DFT results

CuAlTe2 (P3m1), -1% biaxial strain in the (0001) plane / PBEsol / V/N 26.7 Å³ per atom
hexagonal tantalum niobium carbide (TaNb2C3) (No. 187) / r2SCAN / near-Fermi-level density of states (DOS, window half-width ≈ 0.2 eV) 0.793 states/eV per atom / isotropic shear modulus μ (Hill approximation) 111.2 GPa / Hill-averaged Young's modulus 295.4 GPa / C11 495.6 GPa / C12 172.9 GPa / C13 134.3 GPa
perovskite CsCdF3 / r2SCAN / electron band mass 0.42 m_e
tetragonal niobium tungsten oxide (Nb2WO6) (No. 136) / LAK / near-Fermi-level density of states (DOS, window half-width ≈ 0.4 eV) 0.466 states/eV per atom